## leucophanite (BeCaNaSi2O6F)
DFT-HSE06 results
theoretical minimum direct band gap: 7.40 eV

## Sc5Si6 (space group Cmmm, #65)
r2SCAN, for the best-conducting or the mean polarisation results
remark: above a zero of ε1 at 1.32 eV that is too damped to count
energy of the lowest-lying plasmon mode for the most conducting or the mean polarization: 16.51 eV

## SrAg6Sn2 (space group P4/mmm), (103) surface
DFT-r2SCAN results
electron work function: 4.07 eV

## NiGeB2O6 (space group R-3, #148)
r2SCAN+U results
theoretical energy band gap: 4.42 eV